| Compound | Symmetry | System | Functional | Remark | Diffusion barrier in the (100) plane without zero-point correction [eV] | ZPE-corrected (100) in-plane migration barrier (ZPE from r2SCAN) [eV] |
|---|---|---|---|---|---|---|
| MoN | Pnma | F migration by the interstitial mechanism | PBEsol on rescaled r²SCAN geometries | not checked against measurements; the small cell strains the saddle, raising its energy | 1.90 | 1.88 |